{"formula": "ordered PtS0.25Se1.75", "sg": "Pm, no. 6", "case": "nanosheet, 1-layer slab", "xc": "PBE+D3(BJ)", "formation energy [eV per atom]": -0.23}
{"formula": "Nb3CN2", "sg": "I4/mmm", "xc": "PET-OMat-S (machine-learned potential)", "shear modulus (Hill average) [GPa]": 140.1, "Young's modulus (Hill average) [GPa]": 359.1, "elastic constant C11 [GPa]": 476.2, "elastic constant C12 [GPa]": 283.8, "elastic constant C13 [GPa]": 109.8, "elastic constant C33 [GPa]": 520.1}
{"formula": "ThCr2Si2-type YIr2Si2(100) surface", "case": "10.0-Å-thick slab", "xc": "PBE", "density of states within about 0.2 eV of the Fermi level [states/eV per atom]": 0.530}
{"formula": "ordered Ga0.4Al0.6Sb(100) surface", "sg": "Imm2, no. 44", "case": "6.5-Å-thick slab", "xc": "r²SCAN", "ionization energy [eV]": 5.01}
{"formula": "NbSe2", "case": "As(Se) in a sheet, doped with 12.5% arsenic, biaxially strained in-plane by -0.75%", "xc": "PBE", "density of states within about 0.4 eV of the Fermi level [states/eV per atom]": 0.818}
{"formula": "AuCu3OS(11-20) surface", "sg": "R3m, no. 160", "case": "6.6-Å-thick slab", "xc": "PBE", "surface energy [J/m²]": 0.40}
{"formula": "InGaPAs", "sg": "P3m1, no. 156", "xc": "PBE", "formation energy [eV per atom]": -0.28}
{"formula": "In2GaPAs2(010) surface", "sg": "Cm, no. 8", "case": "6.2-Å-thick slab", "xc": "RPBE", "ionization energy [eV]": 4.95}